Computed values

Within r2SCAN + spin-orbit coupling, monoclinic SrCa$_2$VF$_8$ in P2/m is found to have an orbital moments (spins along [1 0 −0.31], V) of -0.032 μB.

monoclinic Ag$_3$Cr(PO$_4$)$_2$ in C2/m was studied in r2SCAN + spin-orbit coupling, where its orbital moments (spins along [0.05 0 1], Cr) equals -0.027 μB and its orbital moments (spins along [1 −0.64 0.04], Cr) equals -0.026 μB.